compound	space group	theory	remark	energy relative to the composition-weighted average of BaAgCuSe$_2$ and BaAgCuS$_2$ in their Cmme forms [meV atom⁻¹]
BaAgCuSeS	C2/m	DFT (PBEsol)	doubtful: the cell and its end members may not have kept one structure	8.434